First-principles data

AlCuNiTi (F$\bar{4}$3m)
functional: PBEsol+DMFT
largest local d moment surviving at long times in the paramagnet: 0.110 μB
maximum short-time (τ = 0) d-shell moment: 1.637 μB
quasiparticle mass renormalisation: 1.201

CoTa$_{2}$ (I4/mcm), Sb replacing Ta, on 1 of 16 sublattice sites
functional: PBEsol+DMFT
largest local d moment surviving at long times in the paramagnet: 0.094 μB
maximum short-time (τ = 0) d-shell moment: 1.440 μB